First-principles data

## Mo (space group Im-3m), cleavage along a (100) plane doped with Li at Mo sites, Li at the cleaved surface after relaxation, Li areal density 2.52 nm⁻², i.e. 1 per 4 in-plane primitive cells, uncharged cell, interlayer spacing 1.58 Å at the cut
DFT-r2SCAN results
remark: r2SCAN probably overstates the clean faces' magnetism
E_vac − EF (of the face with Li): 3.4 eV

## In2O3 in non-crystalline form, reaction In-O + NH3 → In-NH2 + H-O of one molecule with one In-O bond, at one 2.15 Å bond picked for a low product, with the attacked In bonded to 6 O, and the leaving O to 4 In at angles of 95°, 103° and 124° to the bond, with the molecule beside it, before it reacts
r2SCAN+rVV10 results
remark: a learned potential made the glass
Bader atomic charge Q of the attacked indium centre: 1.94 e
net Bader charge on the departing O: -1.25 e
Bader charge on the N atom of the molecule: -1.41 e
net Bader charge on the transferring H: 0.46 e

## saturated AlN(10-10) with one Al–NH2 bond per topmost Al and one N–H bond per topmost N, band of the Al-N stretch of NH2 bonded to Al (one mode per cell) at the reacting site after the step N-H* + SiMe3(NMe2) → N-SiMe3* + HNMe2, slab model with a cell area of 0.9 nm²
DFT-PBEsol results
remark: the product may have lower forms
harmonic vibrational wavenumber ν̃: 707 cm⁻¹

## the gas-phase dissociative electron attachment e⁻ + Hf(NHMe)(NMe2)3 → Hf(NHMe)(NMe2)2 + NMe2⁻
ωB97M-V//ωB97X-D3(BJ) results
remark: not checked against measurements
thermochemical onset at 0 K: 3.65 eV

## PbZrO3 (space group Pbam), Sc on Zr's site
DFT-r2SCAN results
number of unpaired spins in charge state 0: 1
number of unpaired spins in charge state -1: 0.0

## the reaction H2O* → OH* + H* on Al/Ru-terminated RuAl(110)
harmonic transition-state theory on RPBE//rev-vdW-DF2 results
log10(kf/s⁻¹) at 200 °C: 6.6
log10(kf/s⁻¹) at 300 °C: 7.5
log10(kf/s⁻¹) at 400 °C: 8.2
log10 of the reverse rate constant in s⁻¹ at 300 °C, per site at unit coverages: 2.1
log₁₀ of the surface reaction probability per collision from the gas phase at 300 °C: -6.2

## F-terminated Si(111) (one F per top-layer Si atom), Cl atom (bonded to Si of the surface) of reacted BCl3 (split into BCl2F (with F from the slab, with no bond to the surface) and Cl (on Si)), adsorbed at an areal density of 0.87/nm²
r2SCAN ΔSCF on r2SCAN+rVV10 geometries results
remark: not checked against measurements; an idealized termination; other products may be lower
Cl 2p3/2 binding energy minus that of Cl bonded to B in gaseous BCl3: -1.55 eV
Cl 2p3/2 CLS in the initial-state approximation, relative to Cl bonded to B in isolated BCl3 molecules: 0.69 eV
final-state contribution to the Cl 2p3/2 core-level shift relative to Cl bonded to B in gas-phase BCl3: -2.24 eV

## AlCl overlayer on the Al/Cu-terminated θ-CuAl2(101) surface, periodic surface cell of 1.41 square nanometres
rev-vdW-DF2 results
remark: not checked against measurements
mean adsorption energy per adsorbate at 0.7 per nm² (negative values mean binding): -1.90 eV
mean adsorption energy per adsorbate at 4.3 per nm² (negative values mean binding): -1.99 eV
mean adsorption energy per adsorbate at 5.7 per nm² (negative values mean binding): -1.99 eV
mean adsorption energy per adsorbate at 7.1 per nm² (negative values mean binding): -1.99 eV
mean adsorption energy per adsorbate at 8.5 per nm² (negative values mean binding): -1.97 eV
mean adsorption energy per adsorbate at 9.9 per nm² (negative values mean binding): -1.89 eV

## Pt(PF3)* → Pt* + PF3* on the Si-terminated PtSi(011) surface (b < a < c setting) with 10.1 Si nm⁻² preadsorbed, periodic surface cell of 1.58 square nanometres
harmonic transition-state theory on r2SCAN+rVV10//rev-vdW-DF2 results
remark: the same calculation in rev-vdW-DF2 missed its lab check on clean surfaces' barriers; the saddle has no imaginary mode on a rigid slab
log10(kf/s⁻¹) at 200 °C: -5.4
log10(kf/s⁻¹) at 300 °C: -2.1
log10(kf/s⁻¹) at 400 °C: 0.3

## aminated monoclinic HfO2(001) slab with 3.8 NH2 and 3.8 OH per nm², both in bridge sites, surface Hf atom (bonded to 5 O and N, and to N of the adsorbate; 1.2 Å below the adsorbate-free surface's top heavy atom) beside intact adsorbed pyridine, adsorbed at an areal density of 0.95/nm²
PBEsol ΔSCF on r2SCAN+rVV10 geometries results
remark: its lab check passed, but had no case like this; the surface is metastable, as it has a lower form; less sure for a transition metal in a compound
hafnium 4f7/2 core-electron binding energy shift (ΔCEBE) from the same level in the substrate: -0.13 eV

## α-quartz SiO2(0001) with 9.7 F per nm², etch step (*O)SiF3 + H(g) → *O• + SiHF3(g) (H• breaking the last Si-O back bond, from the Si side; once the site has reacted with 1 HF), 1.44 nm² cell
HSE06-D3(BJ)//r2SCAN+rVV10 with a CCSD(T) cluster correction results
remark: not checked against measurements
initial-state adsorption energy Ead (negative for binding): 0.00 eV
net energy change from isolated reactants to isolated products: 2.20 eV
E(adsorbed products) − E(separated reactants): 1.81 eV
desorption energy E_des of the volatile product: 0.39 eV

## SiO2/Si3N4, added Cl atom (bonded to 2 Si at 2.12 to 2.20 Å with an angle of 102°; 1.9 Å into the amorphous SiO2 from the interface) at an N vacancy with added Cl (charge +2; 1.9 Å into the amorphous SiO2 from the interface) in a stack
r2SCAN ΔSCF on HSE06 geometries results
remark: atoms' shifts narrowly missed their lab check; one small model of the interface; atoms move off their sites
Cl 2p3/2 peak position (binding energy, amorphous Si3N4 VBM at zero, calibrated to one experimental peak): 201.46 eV